Simulation summary

With DFT-r2SCAN, we obtain for ZnGa2O2 (space group P21/c) a net magnetic moment μ of 0.0 μB/atom. With DFT-r2SCAN, we obtain for Hf₂Mn₃Al (space group No. 194) (without spin polarization) an enthalpy of formation of -0.1 eV/atom. Calculations on SnNbO₃ (space group No. 2) with r²SCAN+rVV10 yield a computed smallest direct band-gap energy Eg,dir of 0.60 eV. With DFT-r2SCAN, we obtain for the (121) surface of VFe2B4 (space group Immm) an electron work function of 4.8 eV. Calculations on Mg₂(SO₄)S (space group No. 33) with DFT-r2SCAN yield an average volume per atom of 16 Å3/atom. With DFT-r2SCAN, we obtain for Tc₂Be₁₇ (space group No. 166) an average volume per atom of 8 Å3/atom. Calculations on Mg₂VO₄ (space group No. 8) (compare: mixture) with PBEsol against the same mixture relaxed again yield a ΔE vs. competing-phase mixture (PBEsol) of 109 meV atom⁻¹. With DFT-HSE06, we obtain for La2Tc3O9 (space group Imma) a computed band-gap energy of 2.5 eV. Calculations on MnGa₃O₆ (space group No. 2) with r²SCAN+U yield an enthalpy of formation of -2.1 eV/atom. Calculations on Ti₁₁Co₂NiC₁₁ (space group No. 123) with DFT-r2SCAN yield an average volume per atom of 10 Å3/atom. Calculations on SrAcFeTaO₆ (space group No. 1) with r²SCAN+U yield a ρ of 8.11 g/cm³ and an E_hull (compound itself excluded from the hull) of 7 meV atom⁻¹. Calculations on BaLu₂S₄ (space group No. 62) with an optimally tuned hybrid (PBE-based, with a spin-orbit correction) yield an excess of the minimum direct energy gap over Eg as predicted by the optimally tuned hybrid of 0.00 eV.